First-principles data

## Zr8In (space group I4/mmm)
hybrid DFT (HSE06) results
mean atomic volume: 23.1 Å³/atom

## SrBiAsO6 (space group P312), +2.4% biaxial strain in the (0001) plane
DFT (r2SCAN) results
strain energy: 14.14 meV/atom
⟨σ∥⟩ (tension positive): 6.497 GPa

## PtPdNi2Si2 (space group P4mm), +1.6% uniaxial strain along [001]
hybrid DFT (HSE06) results
computed electronic band gap: 0.00 eV

## Pt4Pd3Si (space group I4/mmm), +2.25% shear strain between [110] and [001]
DFT (r2SCAN) results
density of states within about 0.2 eV of the Fermi energy: 0.953 states/eV per atom
strain energy: 1.803 meV/atom
tangential stress: 1.773 GPa

## TiCr2CN2 (space group P3m1)
PET-OMat-S (machine-learned potential) results
Voigt–Reuss–Hill shear modulus: 218.0 GPa
polycrystalline Young's modulus (Hill): 535.9 GPa
C11: 586.0 GPa
C12: 175.1 GPa
C13: 163.6 GPa
C33: 820.8 GPa

## Sn4Ge7Si (space group P3m1), -1% biaxial strain in the (0001) plane
WC results
density of states within about 0.4 eV of the Fermi energy: 0.162 states/eV per atom

## Hf2TaN3 (space group C2/m)
DFT (PBEsol) results
density of states within about 0.4 eV of the Fermi energy: 0.329 states/eV per atom

## Ba4N2HI (space group R-3m), +2.25% uniaxial strain along [0001], other dimensions held
DFT (PBEsol) results
remark: doubtful
average high-frequency dielectric constant: 6.478
long-wavelength refractive index n∞ averaged over polarisation directions: 2.545